DFT results

Task: estimate the r2SCAN+rVV10 result for a free-standing (-201) nanosheet of β-Ga2O3 (C2/m) containing 6 layers of cations (Miller indices based on a 12.2 × 3.0 × 5.8 Å unit cell, relaxed in-plane lattice constants, areas taken before relaxation, unpassivated) (remark: not checked against measurements).
Answer: bond length averaged over cation layer 1 as counted from each of the two surfaces 1.922 Å, bond length averaged over cation layer 2 as counted from each of the two surfaces 1.932 Å and bond length averaged over cation layer 3 as counted from each of the two surfaces 1.936 Å

Q: What does DFT (LDA) give for Gd,Ce-codoped m-HfO2 (P21/c), 12.5% Gd and 6.25% Ce per cation site, compensating V_O on 3.12% of O sites (unstressed, disorder represented by a single Hf26Gd4Ce2O62 quasirandom cell)?
A: The mean static k value at fixed strain is 18.4, the lowest principal static κ at fixed strain is 16.6, the intermediate principal static dielectric constant at constant strain is 18.2 and the maximum principal static dielectric constant, strain-clamped is 20.5.

Task: estimate the ωB97M-V/SMD//B3LYP-D4 result for the wet-etch step in which aqueous F⁻ breaks the Si-O bond of the SiO2 cluster model Si(OH)F2-OSiH3 (no further explicit waters, etchant at 1 mol/L, associative path) (remark: this method missed its lab check; with so few waters the separated reactants lie too high, so the etchant seems too reactive).
Answer: effective activation Gibbs energy at 25 °C (maximum rise above the lowest preceding minimum, reactants included) 93.3 kJ/mol and log10 of the per-bond transition state theory rate in s⁻¹ at 25 °C in 1 M etchant -3.5

Q: What does r2SCAN with HSE06 band edges give for substitutional rhenium on the tantalum site in B-Ta2O5?
A: The 0–0 transition energy for hole capture starting from charge state +1 is 2.44 eV, the Franck–Condon relaxation energy on hole trapping by the +1 charge state is 0.89 eV, the avg. phonon energy (h⁺ capture at q = +1) is 79 meV, the S (Huang–Rhys, lower bound) for h⁺ capture at q = +1 is 11.2, the classical barrier ΔE_b for non-radiative hole capture in the +1 charge state is 0.67 eV and the PL band width W(300 K) for hole capture by the +1 state is 0.66 eV.